DFT results

Calculations on atomic oxygen adsorbed on the clean (0001) facet of Re (at an adsorbate coverage of 0.95 per square nanometre) with r2SCAN+rVV10 yield a shortest bond from adsorbate O to surface Re of 2.01 Å.